Calculated properties

Task: estimate the r²SCAN+rVV10//rev-vdW-DF2 result for the reaction Ir(EtCp)(cod)* + O* → Ir(cyclo[CCH2CH2CHCHCH2CH2CH])(EtCp)* + OH* on Ir(100) (cod: 1,5-cyclooctadiene) (remark: the same calculation in rev-vdW-DF2 missed its lab check; a lower minimum lies just before the saddle).
Answer: activation barrier from the separately adsorbed reactants 1.79 eV

Task: estimate the rev-vdW-DF2 result for the reaction Ru(cymene)(tmm)* + O* → Ru(cyclo[C(C(CH3)2)CHCHC(CH3)CHCH])(tmm)* + OH* on Ru(0001) precovered with 7.5 O per nm² (1.59 nm² cell, cymene: p-cymene, tmm: trimethylenemethane) (remark: this method missed its lab check on clean surfaces' barriers).
Answer: activation barrier from the separately adsorbed reactants 1.28 eV

Task: estimate the optB88-vdW//rev-vdW-DF2 result for the reaction Rh(EtCp)(cod)* + O* → Rh(cyclo[CH2CH2CHCHCH2CHCHCH])(EtCp)* + OH* on Rh(211) precovered with 7.9 O per nm² (1.78 nm² cell, cod: 1,5-cyclooctadiene) (remark: the same calculation in rev-vdW-DF2 missed its lab check on clean surfaces' barriers; the layer rearranges into a higher form than its reference, and a lower one may exist).
Answer: activation barrier from the separately adsorbed reactants 1.33 eV